[transition-state theory on HSE06-D3(BJ)//r2SCAN+rVV10] a-TiO₂ (4.1 OH/nm²), reaction Ru(tmm)(CO)3 → Ru(tmm)(CO)2* + CO (Ru(tmm)(CO)3 = tricarbonyl(trimethylenemethane)ruthenium) at a full inhibitor layer of acetic acid (bound by AcOH + OH* → C2H3O2* + H2O; 4.1 per nm²), 1.46 nm² supercell, gas pressure 10 Pa (remark: not checked against measurements; one patch of a glass that a learned potential made; with estimated vibrations): log10(k_des/s⁻¹) of the gaseous product at 250 °C = 12.9
[ωB97M-V/SMD//B3LYP-D4 with 12 explicit outer waters and a learned potential's vibrations] aqueous conversion of [Zr(C2H3O2)(OH)3(H2O)2] (octahedral, singlet, ligand bound by 1 carboxyl O) to [Zr(C2H3O2)(OH)3(H2O)3] (capped octahedral, singlet, ligand bound by 1 carboxyl O), balanced by liquid water; ligand, in any protonation state: acetate (remark: not checked against measurements; unsure by about 10 kJ/mol): standard Gibbs energy difference (products − reactants) at 25 °C = 11.0 kJ/mol
[B3LYP-D4/C-PCM with no outer waters] aqueous species MoO(OH)₄⁻, distorted square pyramidal, doublet: Mo–O bond length for the oxo ligand = 1.706 Å, d(Mo–OH) = 1.979 Å
[rev-vdW-DF2] SiI₃OCH(CH₂N(CH₃)₂)(CH₃) on Si-terminated NiSi₂(111) (remark: this method missed its lab check on binding energies): harmonic-oscillator adsorption free energy at 10 Pa, 200 °C = 0.26 eV, harmonic-oscillator adsorption free energy at 10 Pa, 300 °C = 0.58 eV, harmonic-oscillator adsorption free energy at 10 Pa, 400 °C = 0.90 eV